First-principles data

cubic scandia (Ia3̄), Hᵢ–Zr_Sc center, 0 charge state, on the scandium site with 6 oxygen neighbors between 2.08 and 2.16 Å
functional: r²SCAN
remark: such values missed their lab check, which had only other elements
initial-state chemical shift of the Sc 2p binding energy with respect to the defect-free host, averaged over 2 atoms located 2.7 Å from the center of the defect: 0.11 eV
defect-induced change in the 2p binding energy of one scandium atom 2.9 Å from the center of the defect (initial-state model, relative to the perfect crystal): 0.19 eV
defect-induced change in the 2p binding energy of one scandium atom 3.3 Å from the center of the defect (initial-state model, relative to the perfect crystal): 0.02 eV
defect-induced change in the 2p binding energy of one scandium atom 3.6 Å from the center of the defect (initial-state model, relative to the perfect crystal): -0.06 eV
defect-induced change in the 2p binding energy of one scandium atom 4.2 Å from the center of the defect (initial-state model, relative to the perfect crystal): 0.17 eV
defect-induced change in the 2p binding energy of one scandium atom 5.1 Å from the center of the defect (initial-state model, relative to the perfect crystal): -0.19 eV